| formula | space group | measured | method | result |
|---|---|---|---|---|
| Ba<sub>2</sub>SnH<sub>6</sub> | R-3m, no. 166 | - | r2SCAN | total magnetic moment per atom 0.00 μB per atom |
| ScNiGe | Pnma, no. 62 | - | r2SCAN | integrated solar absorptance A<sub>sol</sub> of an optically flat surface 50 %; plasmonic figure of merit −ε′/ε″ at 633 nm 0.00; reflectance at 633 nm 48 % |
| actinium tribromide | P6<sub>3</sub>/m, no. 176 | - | r2SCAN+rVV10 | total magnetic moment per atom 0.00 μB per atom |
| mercury(II) tungstate | C2/c, no. 15 | formation enthalpy -937 kJ/mol, or -1.62 eV/atom (298 K) | HSE06 | E<sub>form</sub> -1.54 eV atom⁻¹ |
| C15 ScAl<sub>2</sub> | Fd-3m, no. 227 | formation enthalpy -141.6 kJ/mol (reaction calorimetry) | r2SCAN | E<sub>form</sub> -0.53 eV atom⁻¹ |
| ScTiB<sub>4</sub> | P6/mmm, no. 191 | - | r2SCAN | E<sub>form</sub> -1.01 eV atom⁻¹ |
| RbI2 | P-1 | - | rev-vdW-DF2 | mass per unit volume 4.00 g/cm^3 |
| LiNiPt2Sn2 | Cmmm | - | r2SCAN | volume per atom 18.6 Å3/atom |